We ran r2SCAN on ScGeTaO6 in #102 and found that its vibrational free energy (50 K) is 73 meV/atom, its vibrational free energy (100 K) is 72 meV/atom, its vibrational free energy (200 K) is 65 meV/atom, its vibrational free energy (298 K) is 51 meV/atom, its vibrational free energy (600 K) is -25 meV/atom and its vibrational free energy (1000 K) is -182 meV/atom.

When Ga2Te2Se in #9 is calculated with HSE06, the electronic permittivity is 8.07, the refractive index is 2.84, the birefringence is 0.138, the reflectance below the gap is 0.230 and the electronic polarisability is 24.6 Å³ per formula unit.

We ran r²SCAN+SOC on CB electrons in rubidium metaarsenite in #57 and found that its Seebeck coefficient at 300 K (doping 1e+18 per cm³) is -734 μV/K, its Seebeck coefficient at 300 K (doping 1e+19 per cm³) is -536 μV/K, its Seebeck coefficient at 300 K (doping 1e+20 per cm³) is -338 μV/K and its Seebeck coefficient at 300 K (doping 1e+21 per cm³) is -146 μV/K.

We ran r²SCAN+rVV10 and r²SCAN on ordered In0.5Al0.5As in #160 and found that its strongest Raman line is 57 cm-1, its strongest Raman line percent of area is 30, its strongest Raman line efficiency is 1400 ×10⁻⁹ per cm per sr, its total Raman efficiency is 4800 ×10⁻⁹ per cm per sr and its mean electronic permittivity is 9.81.